Calculated properties

VMoNi$_{4}$ [Pmmn], SL with (m, n) = (2, 2)
functional: DFT-r2SCAN
calculated band gap: 0.00 eV

Au$_{6}$CuPdIn$_{2}$ [P3m1], SL with (m, n) = (1, 1)
functional: HSE12s
density of states within about 0.4 eV of the Fermi level: 0.279 states/eV per atom

Y$_{2}$Ni$_{2}$Au [Cmmm]
functional: TM
remark: doubtful: it includes the strain energy of another functional's geometry
formation energy: -0.51 eV/atom

Mg3Cd3SeSTe4 [Cm], 1 + 1 superlattice
functional: DFT-PBEsol
electron effective mass: 0.12 m_e

niobium disulfide (NbS$_{2}$) [P6$_{3}$/mmc]
functional: optB88-vdW
density of states within about 0.4 eV of the Fermi level: 0.599 states/eV per atom

USi2 [I41/amd]
functional: mTASK
calculated band gap: 0.00 eV

Ti$_{2}$Ni [I4/mmm]
functional: EV93
density of states within about 0.4 eV of the Fermi level: 0.890 states/eV per atom

TiMoMgC [P6$_{3}$mc]
functional: AM05
remark: doubtful: it includes the strain energy of another functional's geometry
formation energy: -0.32 eV/atom

ordered Nb$_{2}$Se$_{1.5}$S$_{1.5}$ [Pm], SL with (m, n) = (1, 1)
functional: HSEsol+SOC
calculated band gap: 0.00 eV

Ta$_{2}$CSeTe, two-dimensional crystal
functional: PET-MAD-S 1.6 (machine-learned potential)
remark: doubtful: it includes the strain energy of another functional's geometry
formation energy: -0.74 eV/atom

La$_{2}$AgPb [Fm-3m]
functional: DFT-HSE06
formation energy: -0.56 eV/atom

AuAlSn [Pmmn], SL with (m, n) = (2, 2)
functional: DFT-r2SCAN
volume: 21.8 Å³/atom

SnAt$_{2}$, two-dimensional crystal, 180°-twisted bilayer, At-on-Sn stacking
functional: rVV10
binding energy of the two layers: 0.289 J/m²

CrMoP2 [P-6m2], 2 + 2 superlattice
functional: DFT-PBEsol
formation energy: -0.64 eV/atom

CaMgSbH [P-6m2]
functional: TM
volume: 20.1 Å³/atom

NbCrB3 [Amm2], 1 + 1 superlattice
functional: SevenNet-l3i5 (machine-learned potential)
volume: 9.1 Å³/atom

CaMgSbI, sheet, two layers, parallel, I over Ca
functional: rVV10
binding energy of the two layers: 0.232 J/m²

AuCuAgS$_{2}$ [P4/mmm], SL with (m, n) = (1, 1)
functional: MS0
formation energy: 0.05 eV/atom

Ag$_{4}$SbBi [F-43m]
functional: DFT-r2SCAN
volume: 21.2 Å³/atom

Ta$_{3}$Ti$_{3}$WIr$_{5}$ [Cmm2], SL with (m, n) = (1, 1)
functional: HISS
volume: 15.3 Å³/atom

Au$_{3}$GaTe$_{4}$ [I-42m]
functional: r²SCAN+D4
volume: 29.6 Å³/atom

β-Cr2N [P-31m]
functional: TASK
density of states within about 0.4 eV of the Fermi level: 0.997 states/eV per atom

Sc$_{2}$CoNiZn$_{2}$ [Pmma], SL with (m, n) = (2, 2)
functional: DFT-r2SCAN
volume: 14.8 Å³/atom

NbS$_{2}$H, two-dimensional crystal, 2L, parallel orientation, S eclipsing S
functional: HSE03
calculated smallest direct gap: 3.090 eV